Calculated properties

When Si₂H₆* → SiH₃SiH₂* + H* on Ru(0001) already carrying 11.8 × 10¹⁴ Si adatoms/cm² (in-plane cell area 1.02 nm²) is calculated with RPBE//rev-vdW-DF2 (remark: not checked against measurements; the surface itself rearranges; the layer rearranges into a lower form than its reference; the layer has a lower arrangement that the search missed), the reaction energy for separately adsorbed reactants and products is -1.44 eV.